Calculated properties

arsenopyrite-type FeAsTe by r2SCAN → theoretical density 7.95 g/cm³, decomposition energy ΔEd (compound minus competing phases) 112 meV/atom, E_coh per atom 3.27 eV atom⁻¹; vs observed: density 7.98 g/cm³ (arsenopyrite type, 298 K, X-ray density)
HfZr2O (space group P63/mmc, #194) by r2SCAN → theoretical density 8.82 g/cm³, decomposition energy ΔEd (compound minus competing phases) 124 meV/atom, E_coh per atom 6.53 eV atom⁻¹, DOS at the Fermi level 0.77 per eV per atom
ordered MoSe1.5S0.5 (space group P3m1, #156) by r2SCAN+D4 → theoretical density 6.35 g/cm³, decomposition energy ΔEd (compound minus competing phases) 6 meV/atom
SbNTeO7 (space group P1, #1) by r2SCAN+D4 → theoretical density 4.46 g/cm³
Ge2Br (space group P-3m1, #164) by r2SCAN+D4 → theoretical density 4.57 g/cm³, decomposition energy ΔEd (compound minus competing phases) 22 meV/atom
TbMnN2 (space group P4/mmm, #123) by r2SCAN → theoretical density 8.36 g/cm³, decomposition energy ΔEd (compound minus competing phases) 84 meV/atom, DOS at the Fermi level 0.23 per eV per atom
RbTe4 (space group P21/c) by r2SCAN+rVV10 → theoretical density 5.28 g/cm³, decomposition energy ΔEd (compound minus competing phases) 20 meV/atom, E_coh per atom 2.60 eV atom⁻¹
Os2Be3Si (space group C2) by PBEsol → theoretical density 11.23 g/cm³, DOS at the Fermi level 0.72 per eV per atom
Er2AlGe2 (space group P4/mbm) by r2SCAN → theoretical density 8.29 g/cm³, decomposition energy ΔEd (compound minus competing phases) 19 meV/atom, DOS at the Fermi level 0.31 per eV per atom
As2Te3 (space group P-3m1, #164) by rev-vdW-DF2 → theoretical density 6.14 g/cm³; vs observed: As2Te3 (monoclinic, C2/m): density 6.25 g/cm³
Li2BaGeO4 (space group P63cm, #185) by r2SCAN → theoretical density 4.47 g/cm³, decomposition energy ΔEd (compound minus competing phases) 12 meV/atom, E_coh per atom 4.94 eV atom⁻¹
BaCaOsH6 (space group F-43m, #216) by PBE → theoretical density 5.38 g/cm³, decomposition energy ΔEd (compound minus competing phases) 47 meV/atom, E_coh per atom 3.39 eV atom⁻¹